Simulation summary

We ran r2SCAN on monoclinic Sc2YO4 (space group #6) and found that its maximum local moment m_max is 0.21 Bohr magnetons, its μ0M is 0.02 T and its magnitude of the spin polarisation P at the Fermi energy is 13 %. When monoclinic V4Ni2O9 (space group #9) is calculated with r2SCAN+U, the maximum local moment m_max is 1.64 Bohr magnetons and the ferromagnetic stabilization energy relative to the lowest competing magnetic order is -34 meV per magnetic atom.